Within ωB97X-D3(BJ), the gas-phase ligand exchange Cu(P(CH3)3)(acac) + Zn(C2H5)2 → Cu(P(CH3)3)(C2H5) + Zn(C2H5)(acac) (acac: acetylacetonate) is found to have a d(Cu–C) of the new bond in the first product of 1.95 Å, a Mayer's bond order for the new copper-carbon bond in the first-listed product of 1.00, a Hirshfeld charge of Cu in the first product of 0.19 e, a Zn–O internuclear separation for the new bond in the second-listed product of 1.95 Å, a Mayer bond order of the second product's new zinc–oxygen bond of 1.01 and a Zn Hirshfeld charge (product 2) of 0.51 e.